First-principles data

Compound & Case & Method & Remark & Result \\
\hline
oxygen vacancy in amorphous Ga–Zn–O (Ga:Zn = 1:1) & mean value over samples & HSE06 (relaxed in HSE06) & a learned potential made the glass; not checked against measurements; the RPA puts such levels lower in energy & transition level below conduction band (+2/0, between each charge's most stable site) 0.10 eV \\
F on O's site in amorphous InGaZnO4 (cooled at 3 K/ps) & at an O site originally bonded to Zn at 1.96 Å, Ga at 2.02 Å, In at 2.19 Å, In at 2.26 Å & DFT (r2SCAN) & a learned potential made the glass; not checked against measurements; one site in one model; in a larger cell the conduction band may take its electrons & transition level below conduction band (+1/-1) -0.72 eV \\
O-site N dopant in amorphous InGaZnO (In/Ga/Zn = 3/2/1) & O site, d(In–O) = 2.08, 2.13, 2.27 Å in the defect-free cell & HISS & a learned potential made the glass; not checked against measurements, and a related check on crystals missed; one site in one model & transition level below conduction band (+1/-1) 1.07 eV; transition level above valence band (+1/-1) 2.25 eV \\
O interstitial in amorphous In-Ga-Zn-O (In:Ga:Zn = 2:1:2) & site forming a peroxide in charge state 0, one O bonded to Ga (2.05 Å) and In (2.24 Å), the other to Ga (1.91 Å) and In (2.21 Å) & HSE06 (relaxed in HSE06) & a learned potential made the glass; not checked against measurements, and a related check on crystals missed; the RPA puts such levels lower in energy; one site in one model & transition level below conduction band (0/-2) 0.73 eV \\